Simulation summary

crystal	space group	system	method	remark	result
orthorhombic BaPdS2	Cmcm	(110)-oriented surface, film 11.3 angstroms in thickness	PBEsol	-	surface energy 0.38 J/m2
A15 elemental iron	-	(001)-oriented surface, film 9.4 angstroms in thickness	HSE06	-	net magnetic moment 2.95 μB/atom
tetragonal Sr2Ca2Mg	I4/mmm	(100)-oriented surface, film 4.2 angstroms in thickness	HSE06	doubtful	density of states within about 0.2 eV of the Fermi level 1.167 states/eV per atom
Pd3Bi	Pmma	neutral Bi vacancy (site 1 of 2), 32-atom cell	vdW-DF3-opt2	-	density of states within about 0.4 eV of the Fermi level 0.649 states/eV per atom
orthorhombic CoCu5Pd3	Imm2	-	r2SCAN	-	density of states within about 0.4 eV of the Fermi level 0.447 states/eV per atom; spin polarisation near the Fermi level -33.66 %; largest spin moment on one atom 2.172 μB
MgZn5S4Se2	P3m1	neutral S vacancy (site 2 of 4), 36-atom cell, from the pure elements	MACE-MPA-0 (machine-learned potential)	-	formation energy 3.66 eV
Hf2ZrTiS8	Pm	-	r²SCAN+D3(BJ)	-	hole mass (harmonic mean over directions) 0.723 m_e
baryte (barium sulphate)	-	(001)-oriented surface, film 10.7 angstroms in thickness	r2SCAN	-	computed band gap 6.11 eV
AlB2-type magnesium diboride	-	Mg-site Cu, 6.25% Cu-doped	r2SCAN	-	lattice constant a 3.062 Å; lattice constant c 3.498 Å; mean distance from the doped site to its 12 nearest neighbours 2.479 Å; change in volume per atom -0.737 %
tetragonal Sr2Au4ZnGe3	P-4m2	neutral vacancy on the Ge sublattice (5-fold site), relative to the pure elements, supercell of 30 atoms	HSE06	doubtful: it includes the strain energy of another functional's geometry	formation energy 1.01 eV
monoclinic Hf2PtGe2	C2/m	(010)-oriented surface, film 8.1 angstroms in thickness	r2SCAN	-	work function 4.53 eV
monoclinic MgMoF5	C2/c	neutral vacancy on the F sublattice (site 3 of 3), 28-atom supercell	HSE06	not the ground state	computed widest gap near the Fermi level 2.477 eV; computed gap between filled and empty levels 2.477 eV; net spin moment of the cell 13 μB; largest spin moment on one atom 2.312 μB
tetragonal Zr4RuRh	P4/mmm	(101)-oriented surface, film 9.4 angstroms in thickness	r²SCAN+SOC	-	density of states within about 0.2 eV of the Fermi level 0.799 states/eV per atom
tetragonal Zr3Co2Zn	P4/mmm	neutral antisite Co on the Zr sublattice (next to 8 Co and 6 Zr), relative to the pure elements, supercell of 24 atoms	r²SCAN+rVV10	doubtful: the cells may be in different spin or electronic states, so their differences needn't come from the stated change	formation energy -1.26 eV
monoclinic Ti10AuSb5	C2	-	r²SCAN+SOC	-	density of states within about 0.4 eV of the Fermi level 0.842 states/eV per atom
orthorhombic RbLi2F3	Immm	(100)-oriented surface, film 3.8 angstroms in thickness	r2SCAN	-	electron affinity 0.60 eV